Within RPBE ΔSCF on r2SCAN+rVV10 geometries, a surface Ru atom (bonded to H, 6 Al and 4 Ru; level with the adsorbate-free surface's top heavy atom) beside intact adsorbed AlEt3 on clean RuAl(110) slab (coverage 1.00 per nm²) (remark: its lab check passed, but had no case like this) is found to have a Ru 3d5/2 core-level shift with respect to the substrate line of -0.04 eV.
Butanoic acid adsorbed on amorphous SiO<sub>2</sub> surface with an OH density of 4.1 nm⁻² (1.45 nm² cell) was studied in optB88-vdW//r2SCAN+rVV10 (remark: not checked against measurements; one patch of a glass that a learned potential made; the slab has a lower form), where its molecular adsorption energy (negative if bound) equals -1.48 eV.
Within r2SCAN-D4/SMD//B3LYP-D4, the aqueous oxidation of the Si-Sb bond of SiH2(OH)-SbH2 (a cluster model of antimony-doped silicon) by HO2⁻ (3 further explicit waters, etchant at 1 mol/L, multistep oxidation) (remark: this method missed its lab check; the change with temperature is unreliable) is found to have a log10(k<sub>Eyring</sub>/s⁻¹) per bond at 80 °C with 1 mol/L etchant of 7.3.
the Nb_Sc defect 4.9 Å beneath the Al/Sc-terminated (111) surface of Al<sub>3</sub>Sc was studied in rev-vdW-DF2 (remark: this method missed its lab check on pure metals), where its E<sub>sub</sub> (Nb replacing Sc, solid Nb and Sc as references) equals 0.60 eV.
The reaction Si-O + HBr → Si-Br + H-O of one molecule with one Si-O bond in organosilicate glass (SiCOH) with CH3/Si = 1 (Si<sub>22</sub>C<sub>22</sub>O<sub>33</sub>H<sub>66</sub> model) (at one 1.63 Å bond picked as typical, with the attacked Si bonded to 3 O and 1 C, and the leaving O to 2 Si at an angle of 130° to the bond, at the transition state) was studied in r2SCAN+rVV10 (remark: the glass is a bond-switching model), where its distance of the departing oxygen atom from the attacked silicon atom equals 1.97 Å, its distance between the attacked Si and the Br of the molecule equals 2.57 Å, its separation of the migrating hydrogen from the molecule-derived bromine equals 2.19 Å and its r(leaving O···transferred H) equals 0.99 Å.
Within LDA, polar orthorhombic (Pca21) HfO2 with La on 12.5% of the cation sites, Ti on 6.25% of the cation sites and compensating vacancies on 3.12% of the O sites (stress-free, one quasi-random Hf26La4Ti2O62 cell, single domain, axis 1 the long one and 3 along the polarization as counted from fluorite) (remark: not checked against measurements; the polar phase is strongly distorted) is found to have a piezoelectric coefficient e<sub>31</sub> of 0.51 C m⁻², a piezoelectric coefficient e<sub>32</sub> of -0.92 C m⁻², a piezoelectric coefficient e<sub>15</sub> of 0.20 C m⁻² and a piezoelectric coefficient e<sub>24</sub> of 0.57 C m⁻².
A Zn atom (bonded to 4 O; 2.35 Å from the defect) at interstitial H (charge -1; as H on metal; nearest metals In at 1.7 Å, Zn at 2.3 Å, Ga at 3.0 Å, In at 3.4 Å and In at 3.4 Å) in a-InGaZnO (In:Ga:Zn = 2:1:1) was studied in LAK on r2SCAN geometries (remark: such values missed their lab check; a learned potential made the glass; usually not the lowest form at this charge), where its ⁶⁷Zn NQCC (C_Q) equals -21.8 MHz.
Within r2SCAN+rVV10, Mo(C<sub>6</sub>H<sub>6</sub>)<sub>2</sub> on the Ru(0001) surface covered by one monolayer of H occupying fcc threefold hollows (coverage 0.99 per nm², intact) is found to have a closest-contact distance between adsorbate H and surface Ru atoms not bonded to each other of 2.94 Å.